Simulation summary

Crystal  Case  Method  Remark  Result
reaction H₂O + Mo(O)₂(OH)(NHMo(O)₂(OH)) → Mo(O)₂(OH)(NH₂) + Mo(O)₂(OH)₂ in aqueous solution  non-ionized species at 1 mol·L⁻¹ in pure water, solvent not modeled explicitly  r²SCAN-D4/SMD//B3LYP-D4  checked against only a few measurements  Gibbs energy of reaction at 25 °C -68.0 kJ/mol
AlSb  nitrogen on the antimony site, uncharged  PBEsol (partly with r²SCAN force constants) + T-matrix  not checked against measurements  lowest resonant phonon-scattering frequency (sharp or broad, from the scattering phase shifts) 2.8 THz